Computed values

| Formula | System | Functional | Remark | Result |
|---|---|---|---|---|
| amorphous InGaZnO₄ surface model (OH coverage = 6.9 nm⁻²) | band of the Si-O stretch of O bonded to Ga and Si (one mode per cell) at the reacting site before the step O-H* + O-SiH2(NEt2)* → (O)2SiH2* + HNEt2 (earlier: SiH2(NEt2)2 binds at O-H and loses NEt2 as HNEt2), computational cell 1.2 nm² in area | PBEsol | such values missed their lab check in r2SCAN+rVV10; one small patch, and a learned potential made the glass | wave number (harmonic) 947 cm^-1 |
| rhombohedral LaAlO₃ | N at the O position | DD-RSH-CAM | - | N–O nearest-neighbour bond length for charge +3 1.43 angstrom; off-center distance of the N dopant, charge state +3 1.40 angstrom; N–Al nearest-neighbour bond length for charge 0 1.95 angstrom; off-center distance of the N dopant, charge state 0 0.02 angstrom; N–Al nearest-neighbour bond length for charge -1 1.90 angstrom; off-center distance of the N dopant, charge state -1 0.02 angstrom |